crystal; symmetry; method; remark; mixing energy relative to LiF and LiCl in the Fm-3m structure [meV/atom]
Li2ClF; P4/mmm; GGA-PBE; -; 165.2
Li4Cl3F; Pm-3m; LDA; doubtful: the cell and its end members may not have kept one structure; 131.1